r2SCAN meta-GGA predicts that a neutral Ti vacancy in Ti3SiC2 [P63/mmc] (the lowest of the inequivalent Ti sites, reconstructed, with one Si atom moved from its own site to a site of Ti, removed Ti referred to the pure element) (remark: not checked against measurements) has a formation energy of 4.92 eV.